First-principles data

We ran DFT-PBEsol on LaFe₂PN in Cmcm and found that its DOS within ~0.4 eV of EF is 0.784 states/eV per atom.